DFT results

crystal  symmetry  functional  result
In4Ag4Mg5  I4/m, tetragonal  r2SCAN  Ag-4d N(E_F) per eV per Ag atom 0.043; In-5s N(E_F) per eV per In atom 0.14; In-5p N(E_F) per eV per In atom 0.45
Ca2NiAu3Al4  P-4m2  r2SCAN  resistivity–mean free path product along the worst axis 42.4 ×10⁻¹⁶ Ω m²